DFT results

Task: estimate the LAK on r2SCAN geometries result for an O atom (bonded to 1 In, 1 Ga and 1 Zn; 2.93 Å from the defect) at an O vacancy holding one H (charge +1; as H on metal; the missing O was bonded to 1 In, 1 Ga and 2 Zn; nearest metals In at 2.0 Å, Zn at 2.1 Å, Zn at 2.3 Å, Ga at 2.5 Å and In at 3.6 Å) in amorphous In-Ga-Zn-O (In:Ga:Zn = 3:2:1) (remark: such values missed their lab check; a learned potential made the glass; includes a lasting rearrangement of the glass).
Answer: C_Q(¹⁷O) 4.14 MHz

Task: estimate the PBEsol on rescaled r2SCAN geometries result for the Ta-N pair (Ta on Mo's site and interstitial N) in Mo (space group Im-3m) (108-site supercell, 1.96 Å apart, sharing 4 host neighbours, N beside 5 Mo) (remark: not checked against measurements).
Answer: binding energy of the complex (positive if association is favoured) -0.142 eV

Task: estimate the r2SCAN molecular dynamics result for the recoil ejection of MoF from the surface of single layer of MoS<sub>2</sub>, modified by S→F substitution at 8.6 per nm² (collective outward surface-normal recoil of 10.65 eV on MoF with its co-shared ligands, 3 Mo-S, 2 Mo-F and 2 F-Mo substrate bonds, Mo 1.90 Å below the highest atom, 1.40 nm² cell, 0 K, one trajectory, ejecta = kicked atoms and ligands that came along, less those that separated).
Answer: Δz<sub>frag</sub> at t = 14.28 fs 0.57 Å, Δz<sub>frag</sub> at t = 31.21 fs 1.08 Å, Δz<sub>frag</sub> at t = 50.66 fs 1.58 Å, Δz<sub>frag</sub> at t = 69.76 fs 2.05 Å, Δz<sub>frag</sub> at t = 89.37 fs 2.52 Å and Δz<sub>frag</sub> at t = 112.15 fs 3.00 Å

Q: What does DFT (r2SCAN) give for Ti-for-Co substitution at the B20 CoSi(001)//O-terminated α-quartz SiO<sub>2</sub>(0001) coincidence interface (Co replaced by a solute atom 0.7 Å from the interface, coverage one solute per 1.54 nm², 8 and 7 surface cells matched, relative rotation 0°, SiO<sub>2</sub> strained 2.9% and 1.8%) (remark: not checked against measurements; an idealized interface, with no sites tried inside the SiO2; the partner has distorted; r2SCAN probably overstates its magnetism; the host has moments that may be an artifact; the interface was relaxed in a higher electronic state)?
A: The solute binding energy relative to a substitutional site in bulk CoSi, negative if bound is -1.64 eV.

Task: estimate the DFT (r2SCAN) result for Y at the coincidence interface of Mo(110) with Al-terminated α-Al2O3(0001) (one solute atom per 0.77 nm², matched at 11:4 surface cells, rotated by 7.1°, Al2O3 strained by 2.4% and -3.9%) (remark: this method missed its lab check; an idealized interface, with no sites tried inside the Al2O3; the cell's two interfaces act on each other across the thin layer).
Answer: ΔW<sub>sep</sub> per solute atom (Rice-Wang), solute on the Mo fracture surface, negative for embrittlement 0.23 eV and work of separation with solute minus that without, per area (solute on the Mo side of the fracture) 0.05 J/m2

Task: estimate the PBEsol ΔSCF on r2SCAN+rVV10 geometries result for a surface Al atom (bonded to 3 N, and to F of the adsorbate; 0.1 Å above the adsorbate-free surface's top heavy atom; one of 2 alike) beside intact adsorbed BF3 on bare AlN(10-10) (coverage 1.08 per nm²) (remark: its lab check passed, but had no case like this; its calibration, in a metal, may not carry over; at best metastable, as a reacted form is lower; a bond of the surface opens).
Answer: Al 2p3/2 BE (vs. E<sub>vac</sub> of the adsorbate-free surface, one-point calibration to experiment) 78.18 eV

Task: estimate the rev-vdW-DF2 result for the reaction Mo(PF3)3* → Mo(PF3)2* + PF3* on Mo/Si-terminated tetragonal MoSi2(110) (remark: this method puts whole depositions too far uphill; a ligand is bound by another atom than usual).
Answer: surface reaction energy ΔE, each adsorbate in its own cell 0.14 eV

Task: estimate the PBEsol on r2SCAN geometries result for Re at the Si position in WSi<sub>2</sub> (space group I4/mmm) (rich limits from the elemental reference phases or the onset of spontaneous vacancy formation, neglecting secondary compound phases) (remark: not checked against measurements; may not be converged with the cell's size).
Answer: heat of solution of bulk rhenium at the W-rich limit 3.55 eV and heat of solution of bulk rhenium at the Si-rich limit 4.22 eV

Task: estimate the PBEsol ΔSCF on r2SCAN geometries result for Ir on In's site in zinc-blende InP (space group F-43m) (charge +2, atom: P with 1 Ir at 2.27 Å and 3 In at 2.66 Å, 2.3 Å from the defect) (remark: such values missed their lab check, which had only other elements; one k-point can split like atoms by about 0.3 eV; less sure, as charge may have moved towards the hole).
Answer: E<sub>B</sub>(P 2p) − E<sub>B</sub>(P 2p, perfect crystal) 0.93 eV

Q: What does rev-vdW-DF2 give for the band of the C-C stretch of CH3 bonded to C (2 modes per cell) at the reacting site before the step ZnEt* → Zn* + Et* (earlier: ZnEt2 dissociates at its bond to Et) on uncovered (111) face of iridium (supercell cross-section 1.0 nm²) (remark: not checked against measurements)?
A: The IR intensity per cell with the field normal to the surface is 7.1 km/mol.

Task: estimate the ωB97M-V/SMD//B3LYP-D4 result for the aqueous cleavage of the Al-Sb bond of Al(OH)2(H2O)-SbH2 (a cluster model of AlSb) by HBr (3 further explicit waters, etchant at 1 mol/L, its parts already together, a path on which the metal first binds the new group) (remark: this method missed its lab check; B3LYP-D4 and ωB97M-V disagree, so the saddle may be misplaced; the metal has fewer neighbors than in many solids, so may react far more easily than its film; the metal may hold too few waters; ωB97M-V's barriers on metals are below measured ones).
Answer: contribution of the gas-phase electronic energy to Δ‡G at T = 25 °C 34.6 kJ/mol, continuum solvation contribution to the Gibbs energy of activation at 25 °C -7.0 kJ/mol, zero-point vibrational energy (ZPVE) contribution to the Gibbs energy of activation at 25 °C 0.9 kJ/mol, thermal enthalpy contribution to the Gibbs free energy of activation at 25 °C 0.7 kJ/mol and entropic component of the activation free energy (−TΔS, 25 °C) 1.0 kJ/mol

Task: estimate the RPBE at r2SCAN's lattice result for the N-Sc pair (N<sub>i</sub>–Sc<sub>Ga</sub>) in GaN (charge -1, C1 symmetry, local vibrational mode: the 2nd highest of 5) (remark: the structure may be metastable in r2SCAN).
Answer: mode frequency (harmonic) 800 cm⁻¹